{"compound": "CsLiSO3·2H2O", "space_group": "Cm, monoclinic", "method": "HSE06 hybrid DFT", "clamped-ion dielectric permittivity ε(∞)": 2.33, "RI": 1.53, "optical birefringence": 0.022, "sub-gap reflectivity R": 0.043, "optical polarizability [Å³ per formula unit]": 11.1}